Calculated properties

hcp Ru(0001) / 3 atomic planes of O-terminated rutile RuO2(100) / hcp Ru(0001) junction, stack given from the bottom up, 12/5/12 in-plane cell matching, maximum strain 3%, parallel close-packed rows by DFT-r2SCAN (remark: an idealized interface; a layer is distorted or partly rebuilt; a lower structure may exist) -> net Bader charge per unit area of the lower Ru 5.2 e/nm², net Bader charge of the RuO₂ normalised by interface area -10.2 e/nm², net Bader charge per unit area of the upper Ru 5.0 e/nm²
reaction of NH₃ with SiH₂(GeH₃)₂ in water to give SiH₂(NH₂)(GeH₃) and GeH₄, undissociated species, c = 1 mol/L, pure H2O as implicit solvent only by ωB97M-V/C-PCM//B3LYP-D4 (remark: checked against only a few measurements) -> free-energy change ΔG from reactants to products at 25 °C -20.1 kJ mol⁻¹
H₂ on a (2×1)-O overlayer at threefold hollows on Mo(110), θ_O = 1/2 ML, intact molecule, surface coverage 0.89 nm^-2 by r2SCAN+rVV10 -> Q_Bader(adsorbate), net -0.12 e, change in surface work function due to the adsorbate -0.08 eV
diffusion of Cu along the Σ9 (221)[1-10] symmetric tilt grain boundary of fcc Au by DFT-r2SCAN (remark: this method missed its lab check) -> vacancy-mediated migration barrier of substitutional Cu on Au sites along [1-10], as an Cu–vacancy pair 0.37 eV, vacancy-mediated migration barrier of substitutional Cu on Au sites along [11-4], as an Cu–vacancy pair 0.63 eV, Cu interstitial(cy) migration barrier along [1-10] 0.45 eV
fluorinated anatase TiO₂(101), with 10.3 F per nm², reaction Ti* + 4 F* + 2 Al(CH3)3(g) → Ti vacancy + TiF2(CH3)2(g) + 2 AlF(CH3)2(g) at a top Ti atom (originally bonded to 4 O and 2 F), surface area of 1.16 nm² per cell by RPBE//r2SCAN+rVV10 (remark: r2SCAN+rVV10 missed its lab check on which materials etch) -> ΔE_overall per atom removed 1.37 eV
SiO₂(101) (α-cristobalite, single SiOH: 4.9 nm⁻²), Ga atom (bonded to 3 C, and to O of the surface) of intact adsorbed GaEt3, areal coverage of 0.61 per square nanometer by HSE06 ΔSCF on r2SCAN+rVV10 geometries (remark: its lab check passed, but had no case like this; its calibration, in a metal, may not carry over) -> Ga 2p3/2 BE (vs. E_vac of the adsorbate-free surface, one-point calibration to experiment) 1121.63 eV
F_O in amorphous In-Ga oxide (In:Ga = 1:5), O site originally coordinated by two Ga (1.82, 1.85 Å) and one In (2.13 Å), Fermi level at the CBM, referenced to ½F₂ and ½O₂ by DFT-r2SCAN (remark: a learned potential made the glass; not checked against measurements; one site in one model; includes a lasting rearrangement of the glass) -> formation energy of the defect in the -1 charge state 1.20 eV
organosilicate glass (SiCOH) with one methyl group to three Si (modelled as Si30C10O55H30), one CO2 molecule, at one cell's bottleneck, centred 2.36 Å from the nearest atom of the undisturbed glass, closest contact O to H 2.35 Å, at the transition state by r2SCAN+rVV10 (remark: the glass is a bond-switching model; one of the path's saddles is unconfirmed, so the barrier may be too low) -> net AIM charge on the molecule -0.04 e, largest bond distance within the molecule 1.168 angstrom, displacement of the most displaced atom of the amorphous host 1.38 angstrom, glass strain energy 0.47 eV
strained Si₀.₇₅Ge₀.₂₅(001)-(2×1):H, lattice-matched in plane to Si (strain −1.0%), reaction H* + H* → H2(g) (recombinative desorption) at the two atoms of one dimer (Si-H and Ge-H), A = 2.36 nm² per surface cell by transition-state theory on RPBE//r2SCAN+rVV10 (remark: r2SCAN+rVV10 missed its lab check on barriers; a higher saddle may lie on the way; one random arrangement of the alloy; other bonds change too; the surface rearranged as it relaxed) -> log₁₀ of the first-order rate constant for barrier crossing at 400 °C, in s⁻¹ -1.6, log₁₀ of the first-order rate constant for barrier crossing at 600 °C, in s⁻¹ 1.9, log₁₀ of the first-order rate constant for barrier crossing at 800 °C, in s⁻¹ 4.1, log₁₀ of the first-order rate constant for barrier crossing at 1000 °C, in s⁻¹ 5.6
trinickel silicide (space group Pm-3m), H trapped at a vacancy of Ni, hydrogen with 5 Ni in its first coordination shell by DFT-r2SCAN (remark: rough, from a coarse k-mesh) -> relaxation volume -1.7 Å³
an isolated pair of neutral P and In atoms, lowest electronic state found, positive if the In end is positive by scalar-relativistic r2SCAN -> μ at 1.2 Å separation 1.05 D, μ at 1.3 Å separation 1.36 D, μ at 1.4 Å separation 1.72 D, μ at 1.5 Å separation 2.09 D, μ at 1.6 Å separation 2.46 D, μ at 1.8 Å separation 3.10 D
Zn and W co-doped wurtzite GaN (25% and 8.33% of cation sites, respectively), fully relaxed, single Ga₃₂Zn₁₂W₄N₄₈ SQS by r2SCAN+rVV10 (remark: not checked against measurements; the gap is narrow, which makes responses unsure) -> √(C_33^D/ρ) 7.05 km s⁻¹